First-principles data

[scalar-relativistic ωB97M-V] Sb + Hf system (two neutral atoms in free space), for the lowest-energy unrestricted determinant found (remark: unlike r2SCAN's): net number of unpaired electrons at 1.4 Å = 1
[r2SCAN+rVV10] bare Mo(110), H2 adsorbed on a full inhibitor layer of methoxytrimethylsilane (bound by SiMe3(OMe) → SiC4H11O* + ½ H2; 2.6 per nm²), 1.54 nm² cell (remark: the adsorbed molecule has a nearly broken bond): change in surface dipole moment per simulation cell upon adsorption (positive when its positive end faces outward) = 0.01 e Å, change in work function upon adsorption = -0.01 eV, ZPE correction to the adsorption energy = 0.07 eV, adsorption entropy from harmonic vibrational frequencies at 250 °C and 1 bar = -108 J/(mol K)
[CCSD(T)//PBE0-D3(BJ)] the gas-phase reaction TiCl(OMe)3 → Ti(OMe)3 + Cl: bond dissociation enthalpy (BDE) at 298 K = 416.9 kJ/mol
[optB88-vdW//r2SCAN+rVV10] clean Cu(111) surface, reaction [C2H3O2]* + HfCp2Cl2 → Cl* + [C2H3O2]Hf(C5H5)2Cl* (HfCp2Cl2 = dichlorobis(cyclopentadienyl)hafnium) at a full inhibitor layer of acetic acid (bound by AcOH → C2H3O2* + ½ H2; 6.7 per nm²), in-plane cell area 1.48 nm² (remark: not checked against measurements; a higher saddle may lie on the way; a surface atom is drawn up, over an unknown barrier; an unconfirmed saddle): apparent activation energy relative to the separated reactants = 0.43 eV, barrier height measured from the adsorbed state = 0.99 eV
[B2GP-PLYP-D3(BJ)//ωB97X-D3(BJ)] gas-phase dissociative ionization e⁻ + InMe3(NCMe) → InMe2(NCMe)⁺ + CH3 + 2 e⁻, NCMe: acetonitrile (remark: not checked against measurements): 0 K thermochemical limit for the reaction = 7.50 eV
[ωB97M-V//r2SCAN+rVV10] W(NtBu)2(NMe2)2 adsorbed on 4H-SiC(0001), with one OH on each top Si atom, coverage 0.56 per nm², intact (remark: not checked against measurements; an idealized termination): adsorption energy (negative if bound) = -0.91 eV
[r2SCAN-D4//ωB97X-D3(BJ)] RuCl3 + H⁺ + 2e⁻ channel in the electron ionization of gas-phase RuHCl3 (remark: not checked against measurements; a ground state's spin is unsure): 0 K thermochemical limit for the reaction = 15.91 eV
[r2SCAN+rVV10 on rescaled rev-vdW-DF2 geometries] subsurface oxygen occupying an interstitial position in Ir(111), 10.3 O/nm² adlayer (6 per cell), weakest-bound atom placed in its most stable position 2.15 to 4.3 Å beneath the surface, all others adsorbed (remark: the same calculation in rev-vdW-DF2 missed its lab check on pure metals): energy with respect to surface-adsorbed O = 3.05 eV